- tetragonal BaZn2AgGa in I4mm, #107: PET-OMAD-S (machine-learned potential) bulk modulus 52 GPa
- ScYO3 in R-3: mBEEF volume 13.3 Å³ per atom
- YCoGa2 in Cmcm: HSE06 hybrid DFT computed Eg 0.00 eV
- monoclinic Sc2GaAlN4 in P2/m, #10, +1% strain applied along the [100] axis: HSE06 hybrid DFT computed Eg 2.29 eV
- monoclinic Sn3Pb3S2Se4 in C2, #5, +1% biaxial (010) strain at constant perpendicular cell length: PET-OMat-S (machine-learned potential) strain energy per atom 1.542 meV atom⁻¹, average of the two in-plane principal stresses (tension taken as positive) 0.905 GPa
- PbSiO4 in Cmmm: HSE06 hybrid DFT computed lowest direct bandgap 1.729 eV
- tetragonal Ba2O in P4/nmm, #129: SevenNet-l3i5 (machine-learned potential) (remark: doubtful: it relaxed to a cell whose proportions differ from the given one's by over 8%) volume 41.3 Å³ per atom
- trigonal LiLaTe2 in P3m1, #156: PET-OMat-S (machine-learned potential) volume 35.0 Å³ per atom
- tetragonal Zr8FeNi3 in P422, #89: DFT (PBEsol) DOS within ~0.4 eV of EF 1.175 states/eV per atom, Hill shear modulus 26.32 GPa, E_Hill 73.91 GPa, max. Γ phonon freq. (computed cell) 221.8 cm-1, Zr2Ni–Zr2Fe mixing energy (I4/mcm endmembers as reference) 4.884 meV atom⁻¹, Poisson's ratio (Voigt–Reuss–Hill average) 0.404
- orthorhombic RbNaLiH3 in Imm2, #44: r2SCAN+D3(BJ) ε(0) 16.4
- trigonal TiSnPtS6 in P3m1, #156: DFT-LDA (remark: doubtful: the gap is so narrow that the bands may be inverted) average electron effective mass 0.84 m_0
- monoclinic LiAg2Ga3O6 in C2/m, #12: r2SCAN+D4 heat of formation -1.63 eV atom⁻¹
- orthorhombic EuMg2Au in Cmcm, #63: MACE-MPA-0 (machine-learned potential) Hill shear modulus 20.06 GPa, E_Hill 51.81 GPa, Poisson's ratio (Voigt–Reuss–Hill average) 0.292, speed of sound (longitudinal, polycrystalline) 3.217 km/s, transverse acoustic velocity vT in polycrystalline form 1.745 km/s, elastic Debye temperature θD 198.1 K
- tetragonal MgAg2GeSe4 in I-4, #82, -0.8% strain applied along the [100] axis: r2SCAN+D3(BJ)-ATM strain energy per atom 0.127 meV atom⁻¹, σ (uniaxial, tension positive) -0.200 GPa
- monoclinic ordered Hf0.25Zr0.75O2 in P2/m, #10: PET-OMat-S (machine-learned potential) volume 13.0 Å³ per atom
- tetragonal Y3RhZn2 in P4/mmm, #123: HSE06 hybrid DFT bulk modulus 73 GPa
- stannite-type Cu2ZnSnSe4, +1% (110) biaxial strain: r2SCAN meta-GGA computed Eg 0.00 eV; vs experiment: unstrained Cu2ZnSnSe4 (kesterite, I-4): band gap = 1.0 eV (approximate value)
- tetragonal GePdNi2Si2 in P4mm, #99: HSE06 hybrid DFT DOS within ~0.2 eV of EF 0.351 states/eV per atom
- BeO in F-43m: HLE16 average ε∞ 2.806, long-wavelength refractive index n∞ averaged over polarisation directions 1.675, birefringence Δn (ne − no) 0.000; vs experiment: BeO (P63mc): electronic permittivity = 3 (optical dielectric constant); BeO (bromellite, P63mc): size of the birefringence = 0.015 (at 589 nm); BeO (hexagonal, P63mc): refractive index = 1.72 (at 589 nm)
- hexagonal Ta4Mo3 in P6/mmm, #191: DFT (PBEsol) DOS within ~0.4 eV of EF 0.819 states/eV per atom, Hill shear modulus 62.26 GPa, E_Hill 171.4 GPa, C11 345.1 GPa, C12 215.8 GPa, C13 147.5 GPa
- cubic ZrFeRhGa in F-43m, #216: MACE-MPA-0 (machine-learned potential) bulk modulus 162 GPa
- NaHClBr in Cm, +1.5% biaxial strain in the (100) plane: r2SCAN meta-GGA volume 25.6 Å³ per atom
- rhombohedral ScAsO3 in R3m, #160: DFT (PBEsol) average ε∞ 4.084, long-wavelength refractive index n∞ averaged over polarisation directions 2.021, birefringence Δn (ne − no) -0.138
- tetragonal La2Cu2GeSi in P4mm, #99: r2SCAN+SOC volume 21.5 Å³ per atom
- trigonal Sc3C2 in P-3m1, #164, 5 GPa: DFT (PBEsol) (remark: without LO-TO splitting) ω_max(Γ) 600 cm-1
- orthorhombic CdPtSn2O6 in Cmmm, #65, -0.75% strain applied along the [001] axis: BLYP volume 13.9 Å³ per atom
- trigonal Ir2Ni in P-3m1, #164, -2% strain applied along the [11-20] axis: HSE06 hybrid DFT net magnetization 0.36 μB per atom
- tetragonal La2O in P4/mmm, #123: RPA@r2SCAN (remark: doubtful: it includes the strain energy of another functional's geometry) heat of formation -1.92 eV atom⁻¹
- trigonal ZrGe2O6 in P-31m, #162, +2.25% [11-20]/[0001] shear strain: HSE06 hybrid DFT computed lowest direct bandgap 5.462 eV
- rhombohedral Rb2InBiCl6 in R3, #146: PET-MAD-S 1.6 (machine-learned potential) bulk modulus 16 GPa
- tetragonal ordered AlP0.25As0.75 in P-4m2, #115, +2% (001) biaxial strain: r2SCAN meta-GGA volume 22.7 Å³ per atom
- B3 BeTe, +2.4% (110) biaxial strain: HSE06 hybrid DFT computed Eg 2.61 eV; vs experiment: unstrained BeTe (F-43m): band gap = 2.8 eV